DFT results

With RPBE, we obtain for orthorhombic KYTi2O6 (Amm2) a hole mass (harmonic mean over directions) of 1.429 m_e. With AM05, we obtain for monoclinic TaSbO5 (Pm) a hole mass (harmonic mean over directions) of 1.988 m_e.